Simulation summary

Q: What does transition-state theory on optB88-vdW//r2SCAN+rVV10 (no better than guessing on published processes) give for the initial uptake of tricarbonyl(1,3-cyclohexadiene)ruthenium after the inhibitor butanethiol (100 Pa; a full layer wherever it stays) on bare TiN(100) against amorphous SiO₂ terminated by 4.1 OH per nm² (precursor at 10 Pa) (remark: r2SCAN+rVV10 missed its lab check on sticking probabilities; first steps on ideal surfaces, not a film's selectivity; one patch of a glass that a learned potential made; the limits are for a further step that takes 1 s or no time; the slab has a lower form; this approach missed its lab check on selectivity; uptake on SiO2 may be too low; uptake on TiN(100) is rough)?
A: The lower bound on log10 of the TiN(100):SiO₂ uptake-rate ratio at 150 °C is -63.4, the lower bound on log10 of the TiN(100):SiO₂ uptake-rate ratio at 250 °C is -51.4, the lower bound on log10 of the TiN(100):SiO₂ uptake-rate ratio at 350 °C is -43.1, the upper limit of the base-10 logarithm of the uptake rate on TiN(100) relative to SiO₂ at 150 °C is -55.0, the upper limit of the base-10 logarithm of the uptake rate on TiN(100) relative to SiO₂ at 250 °C is -42.9 and the upper limit of the base-10 logarithm of the uptake rate on TiN(100) relative to SiO₂ at 350 °C is -36.2.